First-principles data

A neutral oxygen self-interstitial (O(i)) in KCr3O8 (potassium chromium oxide) [P-1, #2] (36-site supercell) was studied in optB88-vdW, where its cell spin magnetic moment equals 9 Bohr magnetons and its largest local magnetic moment (spin contribution) equals 2.482 Bohr magnetons. Within DFT (LDA), a (101) slab of Ti5ZnSb2 (titanium zinc antimonide) [I4/mcm, #140] (4.6 Å slab) is found to have a DOS within ~0.2 eV of E_F of 1.378 states/eV per atom. NaH2S2O4 [C2, #5] was studied in DFT-PBEsol, where its calculated largest energy gap near the Fermi level equals 3.538 eV and its calculated gap between the highest occupied and lowest unoccupied levels equals 3.538 eV. Within DFT-r2SCAN, MgAg2SiTe3S [Cm, #8] is found to have an average volume per atom of 29 Å³/atom.